When MgGa2C2 in P-6m2 is calculated with GGA-PBEsol, the volume is 13.4 Å³ per atom.